First-principles data

Task: estimate the DFT (r2SCAN) result for O on N's site with added H near the interface of Al2O3 on GaN(0001) (4.1 Å into the GaN from interface 1, the Ga face, (0001), of GaN against Al2O3) (remark: one site in one model; shallow levels aren't counted; the passivant doesn't stay bonded at the defect; its depth differs with its charge).
Answer: q(EF = E_VBM), GaN 2 e and stable defect charge state at EF = EC of GaN 0.00 e